Computed values

RPBE + harmonic transition-state theory on rescaled r²SCAN geometries and vibrations predicts that F interstitial migration in Ta4N3 (I4/mmm) (F replacing and ejecting N, fast direction, weakly anisotropic) (remark: not checked against measurements) has a log₁₀ D (D in m²/s) at 100 °C of -38.4, a log₁₀ D (D in m²/s) at 400 °C of -24.1, a log₁₀ D (D in m²/s) at 800 °C of -17.6, an activation energy for diffusion from the Arrhenius slope at 400 °C of 2.36 eV and a log10 D_0 (D_0 in m²/s, T = 400 °C) of -6.5. RPBE-D3(0) on r²SCAN+rVV10 geometries predicts that one Se atom on free-standing graphene with a trivacancy (remark: r2SCAN+rVV10 missed the one such barrier measured; bonds of the sheet break open; only between two bound sites, not for getting free; assumes that the spin changes freely; partly strain, at r2SCAN+rVV10's lattice constant) has a barrier to cross the sheet from the site where it first adsorbs of 1.48 eV. HSE06 on r²SCAN geometries predicts that an O atom (bonded to 2 In and 2 Zn at 1.89 to 2.43 Å) in amorphous indium-zinc oxide (1:3 In:Zn) (defect-free, melt-quenched sample 7) (remark: such values missed their lab check; a learned potential made the glass) has a ¹⁷O quadrupole coupling constant (C_Q) of 3.70 MHz. ωB97M-V/SMD//B3LYP-D4 predicts that the sixth transition state in the aqueous cleavage of the Si-N bond of Si(OSiH3)2(NH2)-NHSiH3 (a cluster model of silicon oxynitride) by HF with H3PO4 (3 further explicit waters, etchant at 1 mol/L, its parts already together, associative path; at this point: H transfer) has a Wiberg bond index of the Si–N bond to the leaving group of 0.45, an IAO partial charge of the central Si of 1.81 e and an intrinsic atomic orbital (IAO) charge of the departing nitrogen of -0.92 e.